Computed values

formula	symmetry	functional	formation enthalpy [eV atom⁻¹]
TiV2Ge2	P4/mbm	r2SCAN meta-GGA	-0.4
monoclinic ZnBa2O3	C2/c	DFT (PBEsol)	-2.3